Simulation summary

## tetragonal lanthanum dicarbide (space group I4/mmm), DFT-r2SCAN optimised crystal structure
GGA-PBEsol results
product ρλ of resistivity and mean free path (constant mean free path, along a): 14.4 ×10⁻¹⁶ Ω m²
product ρλ of resistivity and mean free path (constant mean free path, along c): 9.81 ×10⁻¹⁶ Ω m²
product ρλ of resistivity and mean free path (constant mean free path, from the conductivity's mean over directions): 12.5 ×10⁻¹⁶ Ω m²

## PtPb (space group P63/mmc)
HSE results
remark: not checked against measurements
product ρλ of resistivity and mean free path (constant mean free path, along a): 8.57 ×10⁻¹⁶ Ω m²
product ρλ of resistivity and mean free path (constant mean free path, along c): 18.7 ×10⁻¹⁶ Ω m²
product ρλ of resistivity and mean free path (constant mean free path, averaged over directions): 10.5 ×10⁻¹⁶ Ω m²

## D03 Cu3Al
LAK results
remark: not checked against measurements; the lattice has imaginary phonons at 295 K in one or more functionals
product ρλ of resistivity and mean free path (constant mean free path): 7.19 ×10⁻¹⁶ Ω m²

## BaMg2Si2 (space group I4/mmm), DFT-r2SCAN optimised crystal structure
r2SCAN with spin–orbit coupling results
product ρλ of resistivity and mean free path (constant mean free path, along a): 59.7 ×10⁻¹⁶ Ω m²
product ρλ of resistivity and mean free path (constant mean free path, along c): 78.3 ×10⁻¹⁶ Ω m²
product ρλ of resistivity and mean free path (constant mean free path, from the conductivity's mean over directions): 64.8 ×10⁻¹⁶ Ω m²

## Heusler Ni2ZrIn (space group Fm-3m), r2SCAN structure
GGA-PBEsol results
product ρλ of resistivity and mean free path (constant mean free path): 10.6 ×10⁻¹⁶ Ω m²

## AlB2-type CaGa2, DFT-r2SCAN optimised crystal structure
GGA-PBEsol results
remark: the lattice has imaginary phonons at 295 K in one or more functionals
product ρλ of resistivity and mean free path (constant mean free path, along a): 16.3 ×10⁻¹⁶ Ω m²
product ρλ of resistivity and mean free path (constant mean free path, along c): 14.5 ×10⁻¹⁶ Ω m²
product ρλ of resistivity and mean free path (constant mean free path, from the conductivity's mean over directions): 15.7 ×10⁻¹⁶ Ω m²

## RbAu4In2 (space group I4/mcm), DFT-r2SCAN optimised crystal structure
r2SCAN with spin–orbit coupling results
product ρλ of resistivity and mean free path (constant mean free path, along a): 30.5 ×10⁻¹⁶ Ω m²
product ρλ of resistivity and mean free path (constant mean free path, along c): 12.9 ×10⁻¹⁶ Ω m²
product ρλ of resistivity and mean free path (constant mean free path, from the conductivity's mean over directions): 21.0 ×10⁻¹⁶ Ω m²

## LiAu3 (space group Pm-3m), DFT-r2SCAN optimised crystal structure
r²SCAN results
product ρλ of resistivity and mean free path (constant mean free path): 12.0 ×10⁻¹⁶ Ω m²

## ScRh3C (space group Pm-3m), DFT-r2SCAN optimised crystal structure
LAK results
remark: its Fermi surface is small, so slight doping could change this greatly
product ρλ of resistivity and mean free path (constant mean free path): 171 ×10⁻¹⁶ Ω m²

## Pb2BiAuTe2S3 (space group Pmmn), r2SCAN structure, axes a < c < b
r²SCAN results
remark: without dispersion, so weakly bound layers or chains may lie too far apart
product ρλ of resistivity and mean free path (constant mean free path, along a): 53.2 ×10⁻¹⁶ Ω m²
product ρλ of resistivity and mean free path (constant mean free path, along b): 68.5 ×10⁻¹⁶ Ω m²
product ρλ of resistivity and mean free path (constant mean free path, along c): 28600 ×10⁻¹⁶ Ω m²
product ρλ of resistivity and mean free path (constant mean free path, from the conductivity's mean over directions): 89.7 ×10⁻¹⁶ Ω m²

## LiNi2Sn (space group Fm-3m), DFT-r2SCAN optimised crystal structure
HSE results
remark: the lattice has imaginary phonons at 295 K in one or more functionals
product ρλ of resistivity and mean free path (constant mean free path): 7.35 ×10⁻¹⁶ Ω m²

## LaAg2In (space group Fm-3m), DFT-r2SCAN optimised crystal structure
LAK results
remark: the lattice has imaginary phonons at 295 K in one or more functionals
product ρλ of resistivity and mean free path (constant mean free path): 20.6 ×10⁻¹⁶ Ω m²

## Os2Al3 (space group I4/mmm), r2SCAN structure
r²SCAN results
product ρλ of resistivity and mean free path (constant mean free path, along a): 12.3 ×10⁻¹⁶ Ω m²
product ρλ of resistivity and mean free path (constant mean free path, along c): 40.5 ×10⁻¹⁶ Ω m²
product ρλ of resistivity and mean free path (constant mean free path, from the conductivity's mean over directions): 16.0 ×10⁻¹⁶ Ω m²

## La5Cu4P4O4Cl2 (space group I4/mmm), DFT-r2SCAN optimised crystal structure
r²SCAN results
product ρλ of resistivity and mean free path (constant mean free path, along a): 35.2 ×10⁻¹⁶ Ω m²
product ρλ of resistivity and mean free path (constant mean free path, along c): 8360 ×10⁻¹⁶ Ω m²
product ρλ of resistivity and mean free path (constant mean free path, from the conductivity's mean over directions): 52.8 ×10⁻¹⁶ Ω m²

## SrCuP (space group P63/mmc), DFT-r2SCAN optimised crystal structure
r2SCAN with spin–orbit coupling results
remark: its Fermi surface is small, so slight doping could change this greatly; it has a gap, or nearly one, in some functional, so may be no metal
product ρλ of resistivity and mean free path (constant mean free path, along a): 263 ×10⁻¹⁶ Ω m²
product ρλ of resistivity and mean free path (constant mean free path, along c): 878 ×10⁻¹⁶ Ω m²
product ρλ of resistivity and mean free path (constant mean free path, from the conductivity's mean over directions): 343 ×10⁻¹⁶ Ω m²

## alpha-PdBi2, structure optimized with r2SCAN, axes chosen so that a > c > b
GGA-PBEsol results
product ρλ of resistivity and mean free path (constant mean free path, from the conductivity's mean over directions): 17.5 ×10⁻¹⁶ Ω m²

## Ba5Pb3 (space group I4/mcm), r2SCAN structure
r²SCAN results
remark: the structure isn't fully relaxed; its Fermi surface is small, so slight doping could change this greatly
product ρλ of resistivity and mean free path (constant mean free path, along a): 132 ×10⁻¹⁶ Ω m²
product ρλ of resistivity and mean free path (constant mean free path, along c): 297 ×10⁻¹⁶ Ω m²
product ρλ of resistivity and mean free path (constant mean free path, from the conductivity's mean over directions): 162 ×10⁻¹⁶ Ω m²

## LaIr3Ge2 (space group P6/mmm), DFT-r2SCAN optimised crystal structure
GGA-PBEsol results
product ρλ of resistivity and mean free path (constant mean free path, along a): 39.8 ×10⁻¹⁶ Ω m²
product ρλ of resistivity and mean free path (constant mean free path, along c): 7.39 ×10⁻¹⁶ Ω m²
product ρλ of resistivity and mean free path (constant mean free path, from the conductivity's mean over directions): 16.2 ×10⁻¹⁶ Ω m²

## HfNiAl (space group P-62m), DFT-r2SCAN optimised crystal structure
HSE results
product ρλ of resistivity and mean free path (constant mean free path, along a): 166 ×10⁻¹⁶ Ω m²
product ρλ of resistivity and mean free path (constant mean free path, along c): 8.89 ×10⁻¹⁶ Ω m²
product ρλ of resistivity and mean free path (constant mean free path, from the conductivity's mean over directions): 24.1 ×10⁻¹⁶ Ω m²

## Al5W (space group P6322)
GGA-PBEsol results
remark: not checked against measurements
product ρλ of resistivity and mean free path (constant mean free path, along a): 22.7 ×10⁻¹⁶ Ω m²
product ρλ of resistivity and mean free path (constant mean free path, along c): 30.0 ×10⁻¹⁶ Ω m²
product ρλ of resistivity and mean free path (constant mean free path, averaged over directions): 24.7 ×10⁻¹⁶ Ω m²

## LiYGa4 (space group P-6m2), DFT-r2SCAN optimised crystal structure
r²SCAN results
product ρλ of resistivity and mean free path (constant mean free path, along a): 86.4 ×10⁻¹⁶ Ω m²
product ρλ of resistivity and mean free path (constant mean free path, along c): 113 ×10⁻¹⁶ Ω m²
product ρλ of resistivity and mean free path (constant mean free path, from the conductivity's mean over directions): 93.7 ×10⁻¹⁶ Ω m²

## SrPb3 (space group Pm-3m), DFT-r2SCAN optimised crystal structure
LAK results
remark: the lattice has imaginary phonons at 295 K in one or more functionals
product ρλ of resistivity and mean free path (constant mean free path): 26.8 ×10⁻¹⁶ Ω m²

## SrGaSn (space group P63/mmc), DFT-r2SCAN optimised crystal structure
r2SCAN with spin–orbit coupling results
product ρλ of resistivity and mean free path (constant mean free path, along a): 92.9 ×10⁻¹⁶ Ω m²
product ρλ of resistivity and mean free path (constant mean free path, along c): 45.2 ×10⁻¹⁶ Ω m²
product ρλ of resistivity and mean free path (constant mean free path, from the conductivity's mean over directions): 68.7 ×10⁻¹⁶ Ω m²

## bcc tantalum, DFT-r2SCAN optimised crystal structure
r2SCAN with spin–orbit coupling results
product ρλ of resistivity and mean free path (constant mean free path): 4.35 ×10⁻¹⁶ Ω m²